Simulation summary

Calculations on ThURh2Pt2 (P4/nmm) with r²SCAN yield a magnetic moment of 0.00 μB/atom.

Calculations on an Ir1 Pt2 Sb2 Y5(010) slab (Cmcm) with r2SCAN+rVV10 yield a surface energy of 0.58 J/m2.

Calculations on TiN: the TiN(001) surface with 2 O and 1 H added, and 1 N removed, structure 9b306c with r²SCAN yield an energy from the start of -0.44 eV.

Calculations on fluorite-type MgF2 (Fm-3m) with r²SCAN yield a density of 3.47 g/cm³ and a cohesive energy of 4.84 eV/atom. When MgF2 (P42/mnm) is measured, the cohesive energy is 352 kcal/mol. When MgF2 (sellaite, rutile type, P42/mnm) is measured, the density is 3.177 g/cm³ (291 K, X-ray diffraction).